DFT results

InScSr, (100) slab, about 7 Å thick (on the ordered crystal's own axes), with Sn for the outermost In; r²SCAN; work function Φ: 3.16 eV
ordered Mg0.2Zn0.8O [I4/mmm, no. 139]; r²SCAN; atomic volume: 9.7 Å³ per atom